Simulation summary

PBEsol predicts that a random distribution of H on the N sublattice of tetragonal W₂N (I4₁/amd, tetragonal) (c = 12.0/100 per lattice site, or 36% relative to N sites only) has a shortest distance from H to the nearest H of 2.74 Å, a shortest distance from H to the nearest N of 2.83 Å, a shortest distance from H to the nearest W of 1.96 Å, a shortest distance from N to the nearest N of 2.74 Å, a shortest distance from N to the nearest W of 2.04 Å and a shortest distance from W to the nearest W of 2.65 Å.
PBE0-D3(BJ)//ωB97X-D3(BJ) gives the gas-phase dissociative ionization e⁻ + ZnMe(NEt2) → ZnMe + NEt2⁺ (rearranged) + 2 e⁻ (remark: not checked against measurements) a thermochemical threshold energy at 0 K of 8.07 eV.
RPBE gives the bcc Ta(110) / bcc Mo(110) junction (bottom-to-top order, ≤2.4% strain, close-packed directions aligned) (remark: the same calculation in r2SCAN missed its lab check; an idealized interface) a work of adhesion (between the lower Ta and the upper Mo) of 5.28 J/m².
HSE06 predicts that a freestanding 2H-phase MoS₂ monolayer with one S atom replaced by Mo under 2% in-plane biaxial tension has a most stable charge with Fermi level in mid gap of 0.00 e, a highest stable charge of 1 e and a lowest stable charge of -1 e.
PBEsol (partly with r2SCAN force constants) + T-matrix and Boltzmann transport predicts that an antimony-on-gallium substitution (Sb_Ga) in rhombohedral ZnInGaO₄ (R3m, rhombohedral) (ordered structure, charge state +2, phonon-carrier scattering neglected, defect concentration 1×10²⁰ cm⁻³, directionally averaged) (remark: the same calculation in r2SCAN missed its lab check on dopants that give free carriers; the defect's scattering is probably a little low; the real, disordered material conducts heat much less well) has a lattice thermal conductivity at 200 K of 33.7 W/(m K), a lattice thermal conductivity at 400 K of 14.7 W/(m K) and a lattice thermal conductivity at 600 K of 9.41 W/(m K).
r2SCAN gives a silicon-on-nitrogen substitution (Si_N) in orthorhombic Ta₃N₅ (Cmcm, orthorhombic) (8f Wyckoff site, 4 Ta neighbours, mean distance 2.12 Å) (remark: this charge state isn't settled) a distance from the Si atom to its nearest neighbour, N (charge +7) of 1.76 Å, a displacement of the Si atom from the lattice site (charge +7) of 2.20 Å, a distance from the Si atom to its nearest neighbour, N (charge +5) of 1.70 Å, a displacement of the Si atom from the lattice site (charge +5) of 2.83 Å, a distance from the Si atom to its nearest neighbour, N (charge +3) of 1.71 Å and a displacement of the Si atom from the lattice site (charge +3) of 2.14 Å.
ωB97M-V//ωB97X-D3(BJ) predicts that the gas-phase reaction HfCp2Cl2 + SiH3OH → Hf(OSiH3)CpCl2 + CpH (second reactant: a molecular model of a lone silanol, in its smallest model; surface modeled: silica) (remark: not checked against measurements) has a reaction enthalpy at 298 K of -13.5 kJ/mol, a Gibbs energy of reaction at 100 °C and 1 bar of -25.6 kJ/mol, a Gibbs energy of reaction at 200 °C and 1 bar of -27.7 kJ/mol, a Gibbs energy of reaction at 300 °C and 1 bar of -29.6 kJ/mol and a Gibbs energy of reaction at 400 °C and 1 bar of -31.3 kJ/mol.
RPBE//r2SCAN+rVV10 predicts that the reaction SiH2Br2(g) → SiH2Br* + Br* (dissociative adsorption) at the two atoms of one dimer (bare Si and bare Si) on otherwise chlorine-covered, 2×1-reconstructed (001) surface of silicon (cell area 2.36 nm²) (remark: not checked against measurements) has an adsorption energy before reaction (negative if bound) of 0.00 eV and a reaction energy (from the separated reactants to the product) of -1.24 eV.
optB88-vdW//rev-vdW-DF2 gives *CH₄ → *CH₃ + *H over Pt(111) (remark: not checked against measurements) a reaction energy (each species adsorbed separately) of -0.03 eV.
RPBE//r2SCAN+rVV10 gives the etch step *WCl + *Cl → WCl2(g) (the W is an adatom, and takes Cl from the terrace) on W(110) with 3.5 Cl per nm² on its terrace (1.13 nm² cell) (remark: not checked against measurements; the open-shell product is less sure) a reaction energy (to the separated products) of 5.53 eV and a desorption energy of the gaseous product of 5.48 eV.
ωB97M-V/C-PCM//B3LYP-D4 predicts that Ge–O bond cleavage by aqueous F⁻ in Ge(OH)₂F-OSiH₃ (a cluster model of SiGe oxide) (3 additional explicit water molecules, 1 M etchant, associative mechanism) (remark: this method missed its lab check) has a Gibbs energy of the third intermediate relative to the separated reactants (adduct, 25 °C) of 5.2 kJ/mol, a Gibbs energy of the fourth transition state relative to the separated reactants (Ge-O breaks, 25 °C) of 9.0 kJ/mol and a Gibbs energy of the product complex relative to the separated reactants (25 °C) of -21.0 kJ/mol.
optB88-vdW//rev-vdW-DF2 gives H₂ on Al-terminated θ-CuAl₂(001) (remark: the same calculation in rev-vdW-DF2 missed its lab check on binding energies) a harmonic free energy of adsorption at 10 Pa (200 °C) of 0.61 eV, a harmonic free energy of adsorption at 10 Pa (300 °C) of 0.73 eV and a harmonic free energy of adsorption at 10 Pa (400 °C) of 0.86 eV.
HSE06 gives a complex of a carbon-on-oxygen substitution and a silicon-on-hafnium substitution (C_O–Si_Hf) in monoclinic HfO₂ (charge +3, spin 1/2, on the O site with 3 Hf at a mean 2.08 Å, about C1 symmetry, nucleus: Hf with 7 O at 2.02 to 2.32 Å, 3.35 Å from the atom with the most spin) a net spin on the atom (in its Voronoi cell) of 0.008 electrons and a net d spin on the atom (in its PAW sphere) of 0.006 electrons.
HSE06 predicts that an oxygen-on-nitrogen substitution (O_N) in wurtzite AlN (P6₃mc, hexagonal) (in the q = +1 charge state) has a distance from O to Al (the 3 nearest Al) of 1.95 Å, a stretching force constant between O and Al (the 3 nearest Al) of 2.3 eV/Å², a distance from O to Al (the 4th nearest Al) of 1.97 Å and a stretching force constant between O and Al (the 4th nearest Al) of 1.5 eV/Å².
rev-vdW-DF2//r2SCAN+rVV10 predicts that SiCl₄ on GaN(0001) with 0.75 F per top Ga atom (coverage 0.95 per nm², reacted: split into SiCl3 (on F) and Cl (on Ga), 1 Si-Cl bond opened) (remark: not checked against measurements; the slab has an unscreened polarization field; other products may be lower) has a reactive adsorption energy from the gas (negative if exothermic) of -1.46 eV.
rev-vdW-DF2 predicts that Al(iPr-amd)Cl adsorbed on Al/Co-terminated CoAl(110) (iPr-amd: N,N'-diisopropylacetamidinate) (remark: the program warned about an electronic state) has a shortest bond from adsorbate Al to surface Co of 2.31 Å, a shortest bond from adsorbate Al to surface Al of 3.13 Å, a shortest bond from adsorbate Cl to surface Co of 2.40 Å, a Al-C bond length within the adsorbate of 2.36 Å, a longest C-C bond length within the adsorbate of 1.53 Å and a Al-N bond length within the adsorbate of 1.95 Å.
r2SCAN gives one F atom replacing one O atom in amorphous In-Ga-Zn oxide (In:Ga:Zn atomic ratio 3:1:2) (Q = +1, fluoride ion, CN = 2, r(In–F) = 2.09/2.37 Å) (remark: a learned potential made the glass) a highest harmonic wavenumber of the defect's atoms, with the host held of 417 cm-1 and a Bader charge of that F of -0.80 e.
PBE0-D3(BJ) predicts that gaseous [YPh3]2 has a shortest Y-C distance (centre to ligand) of 2.309 Å, a longest Y-C distance (centre to ligand) of 2.776 Å, an intrinsic atomic orbital charge on the central Y of 1.14 e, a Bader charge on the central Y of 2.00 e and a distance between the two central atoms of 4.108 Å.
scalar-relativistic Hartree-Fock gives an isolated pair of neutral Cl and Br atoms (lowest electronic state found, relative to the separate atoms) (remark: not checked against measurements) an interaction energy (1.1 Å apart) of 75.92 eV, an interaction energy (1.2 Å apart) of 48.69 eV, an interaction energy (1.3 Å apart) of 30.59 eV, an interaction energy (1.4 Å apart) of 18.73 eV, an interaction energy (1.5 Å apart) of 11.03 eV and an interaction energy (1.6 Å apart) of 6.088 eV.
LDA gives a parallel bilayer of MgCl2 on H-MoTe2 in AbA AbC stacking (sites lettered from the bottom, anions in capitals, strained to a common lattice) (remark: not checked against measurements) an energy relative to AbA BcA stacking of 41.65 meV per unit cell, an interlayer spacing between the facing atomic planes of 3.894 Å and an electrostatic potential step (vacuum above minus below) of 79.3 mV.
harmonic transition-state theory on RPBE//rev-vdW-DF2 predicts that the reaction O2* → 2 O* on Ir(111) precovered with 3.1 acac per nm² (1.61 nm² cell, acac: acetylacetonate) (remark: the layer rearranges into a lower form than its reference; the layer has a lower arrangement that the search missed; the barrier may be far too high, as the path may not begin at the reactant's lowest pose; counts from the reactant's rearranged layer; the top may be too high, as its layer is in a higher form than the reactant's; the search may have missed a lower arrangement of the layer) has a log10 of the backward rate constant in s⁻¹ (300 °C, per site at unit coverages) of -5.7.
PBE0-D3(BJ) on r2SCAN+rVV10 geometries predicts that the reaction Si-Si + H2 → Si-H + H-Si of one molecule with one Si-Si bond in a-Si:H with 10 at.% H (H₁₂Si₁₀₈ model) (at one 2.43 Å bond picked for a low product, with the attacked Si bonded to 4 Si, and the leaving Si to 4 Si at angles of 62°, 91° and 119° to the bond) (remark: barely checked against measurements; a learned potential made the glass; probably about 0.2 eV too low, to judge by coupled cluster on molecules; the highest of 2 saddles; a higher saddle may lie on the way) has an activation barrier (from the molecule's lowest state beside the bond) of 1.09 eV.
r2SCAN-D4//ωB97X-D3(BJ) gives the gas-phase protolysis WH2Cp2 + HCOOH → WH(HCOO)Cp2 + H2 (remark: the same calculation in ωB97M-V missed its lab check on transition metals' reaction enthalpies) a reaction enthalpy at 298 K of -31.0 kJ/mol.
r2SCAN ΔSCF predicts that an O atom (neighbours Zn at 1.88 Å (which has 3 O), In at 2.10 Å (5 O), In at 2.17 Å (6 O); 2.61 Å from the defect) at interstitial H (charge -1; as H on metal; nearest metals In at 1.8 Å, In at 2.0 Å, Ga at 3.2 Å, In at 3.3 Å and Zn at 3.5 Å) in amorphous multicomponent oxide with In, Ga and Zn cations in a mole ratio of 10:1:1 (remark: not checked against measurements; a learned potential made the glass; usually not the lowest form at this charge; without the cell's charged background, about 0.2 eV higher per unit of positive charge) has a core-level O 1s binding-energy shift (relative to its element's mean in the defect-free film) of -0.58 eV.